DFT results

crystal; symmetry; system; method; remark; result
Sc2GeTe; R-3m, rhombohedral; antimony atom occupying a tellurium lattice site (Sb(Te)), 1 in 7; DFT-r2SCAN; -; substitutional energy 1.2 eV
Ca5Bi3O12; P-62m, hexagonal; neutral antisite calcium on the bismuth sublattice (Ca(Bi)), 40-atom cell, from the pure elements; DFT-PBEsol; -; ΔE_f -1.9 eV
ZrPd14Au; P4/mmm, tetragonal; neutral palladium vacancy (V(Pd)) (site 1 of 5), 32-atom cell, from the pure elements; MACE-MPA-0 (machine-learned potential); -; ΔE_f 1.5 eV
RuRhPtAl3; Amm2, orthorhombic; neutral antisite rhodium on the platinum sublattice (Rh(Pt)), 24-atom cell; DFT-r2SCAN; -; "mean outward NN displacement Δr around the defect -0.015 Å; largest atomic shift in the host crystal 0.040 Å"
MgSn4Se5; C2/m, monoclinic; germanium atom occupying a tin lattice site (Ge(Sn)) (site 2 of 2), 1 in 12; DFT-HSE06; -; mean density of states in a window of roughly ±0.4 eV centred on E_F 0.028 states/eV per atom
LaNi2GeN; C2/c; neutral Ni vacancy, 30-atom cell, from the pure elements; GAM; doubtful: it includes the strain energy of another functional's geometry; ΔE_f 1.3 eV
(11-20) InAl2PSb2 surface; P3m1, trigonal; 8.5 Å film; DFT-PBEsol; -; electron affinity χ 4.2 eV
Ti4PdZn; P4/mmm, tetragonal; -; PET-OMat-S (machine-learned potential); -; compression modulus 117 GPa